Calculated properties

- O vacancy near the amorphous Al2O3/amorphous InGaZnO4 interface, 0.4 Å into the amorphous Al2O3 from interface 2, total charge +2, reaction: H in the O vacancy + H on a nearby anion → the vacancy + H2: r2SCAN + harmonic transition-state theory (remark: one path at one site in one model; only H's modes are counted, with one too many at the saddle; no tunnelling; not checked against measurements) factor by which the forward reaction is faster with hydrogen than with deuterium at 125 °C 2.2, factor by which the forward reaction is faster with hydrogen than with deuterium at 400 °C 1.5
- O vacancy near the amorphous HfO2/amorphous SiO2 interface, 1.2 Å into the amorphous HfO2 from interface 1, total charge +2, reaction: H in the O vacancy + H on a nearby anion → the vacancy + H2: r2SCAN + harmonic transition-state theory (remark: one path at one site in one model; an end point may not be fully relaxed; may include a change elsewhere in the stack; the path dips below its start; the reactants have a lower arrangement; only H's modes are counted; no tunnelling; not checked against measurements) factor by which the forward reaction is faster with hydrogen than with deuterium at 125 °C 3.8, factor by which the forward reaction is faster with hydrogen than with deuterium at 400 °C 2.4
- O vacancy near the amorphous Al2O3/amorphous In3GaZn2O8 interface, 6.7 Å into the amorphous In3GaZn2O8 from interface 2, total charge +1, reaction: H in the O vacancy → the vacancy + H on a nearby anion: r2SCAN + harmonic transition-state theory (remark: one path at one site in one model; only H's modes are counted; no tunnelling; not checked against measurements) factor by which the forward reaction is faster with hydrogen than with deuterium at 125 °C 2.2, factor by which the forward reaction is faster with hydrogen than with deuterium at 400 °C 1.7
- Ge dangling bond back-bonded to three Ge atoms near the GeO2/Ge(001) interface, 0.9 Å into the Ge from interface 1, total charge +1, reaction: Ge-H + H in a bond of the channel → bare Ge + H2: r2SCAN + harmonic transition-state theory (remark: one path at one site in one model; an end point may not be fully relaxed; more than one step, with one saddle converged; the reactants have a lower arrangement; a lower spin state wasn't relaxed; only H's modes are counted; no tunnelling; not checked against measurements) factor by which the forward reaction is faster with hydrogen than with deuterium at 125 °C 1.9, factor by which the forward reaction is faster with hydrogen than with deuterium at 400 °C 1.6
- an As dangling bond (backed by one As, one Ga and one In) near the interface of Al2O3 on As-terminated In0.5Ga0.5As(001), 1.3 Å into the In0.5Ga0.5As from interface 1, the upper As-terminated (001) face of In0.5Ga0.5As against Al2O3, total charge 0, reaction: As-H + H′2 → As-H′ + HH′: r2SCAN + harmonic transition-state theory (remark: one path at one site in one model; only H's modes are counted; no tunnelling; not checked against measurements) factor by which the forward reaction is faster with hydrogen than with deuterium at 125 °C 4.2, factor by which the forward reaction is faster with hydrogen than with deuterium at 400 °C 2.7, reverse-rate isotope ratio, H over D, at T = 125 °C 3.2, reverse-rate isotope ratio, H over D, at T = 400 °C 2.4
- threefold-coordinated Si atom bonded to two Ge and one O close to the interface between a HfO2/SiO2 bilayer and Si0.75Ge0.25(001) epitaxially strained to Si, 0.4 Å into the Si0.75Ge0.25 from interface 4, the lower (001) face of Si0.75Ge0.25 against SiO2, total charge 0, reaction: Si-H → bare Si + H on a nearby anion: r2SCAN + harmonic transition-state theory (remark: one path at one site in one model; only H's modes are counted, with one too many at the saddle; no tunnelling; the same calculation in HSE06 missed its lab check) factor by which the forward reaction is faster with hydrogen than with deuterium at 125 °C 1.3, factor by which the forward reaction is faster with hydrogen than with deuterium at 400 °C 1.2
- •N=Si2 center near the interface of Si3N4 on Si(001), 3.3 Å into the amorphous Si3N4 from interface 1, total charge 0, reaction: N-H + H′2 → N-H′ + HH′: r2SCAN + harmonic transition-state theory (remark: one path at one site in one model; only H's modes are counted; no tunnelling; not checked against measurements) factor by which the forward reaction is faster with hydrogen than with deuterium at 125 °C 4.0, factor by which the forward reaction is faster with hydrogen than with deuterium at 400 °C 2.7, reverse-rate isotope ratio, H over D, at T = 125 °C 3.5, reverse-rate isotope ratio, H over D, at T = 400 °C 2.6
- undercoordinated Si atom with three C neighbours near the interface of 4H-SiC/SiO2 on the polar faces of the 4H-SiC, 0.8 Å into the 4H-SiC from interface 1, the Si face, (0001), of 4H-SiC against SiO2, total charge 0, reaction: Si-H + NH3 → Si-NH2 + H2: r2SCAN + harmonic transition-state theory (remark: one path at one site in one model; the bonds that change differ from those named; a higher saddle may be missing; only H's modes are counted, with one too many at the saddle; no tunnelling; not checked against measurements) factor by which the forward reaction is faster with hydrogen than with deuterium at 125 °C 0.9, factor by which the forward reaction is faster with hydrogen than with deuterium at 400 °C 1.0, reverse-rate isotope ratio, H over D, at T = 125 °C 0.3, reverse-rate isotope ratio, H over D, at T = 400 °C 0.7